{"formula": "InGa", "sg": "P-6m2", "xc": "MACE-MPA-0 (machine-learned potential)", "mean atomic volume [Å³ per atom]": 23.3}
{"formula": "Zr₃TiP₂Te₄", "sg": "Pm", "xc": "HSE06+D3(BJ)", "DOS within ~0.2 eV of EF [states/eV per atom]": 0.336}
{"formula": "β-PbO₂", "sg": "P4₂/mnm", "case": "[100] axis strained uniaxially by +0.75%", "observed": "unstrained PbO2 (β, P42/mnm): optical gap = 1.7 eV", "xc": "HSE06", "theoretical band gap [eV]": 0.39}
{"formula": "Mn₄GaC", "sg": "I422", "xc": "HSE06", "remark": "not the ground state; doubtful", "mean atomic volume [Å³ per atom]": 9.9}